First-principles data

amorphous SiO2 with 4.1 OH per nm², etch step (*O)SiF3 + H2(g) → *OH + SiHF3(g) (H2 breaking the last Si-O back bond; once the site has reacted with 2 HF), at the Si that starts bonded to F at 1.56, F at 1.57, F at 1.57 and O at 1.60 Å, whose 1.60 Å bond breaks, 1.45 nm² cell by r2SCAN+rVV10 (remark: not checked against measurements; a better way to the gas may need less; one patch of a glass that a learned potential made; one site of one small amorphous model; the surface is metastable, as it has a lower form) -> desorption energy of the gaseous product 0.46 eV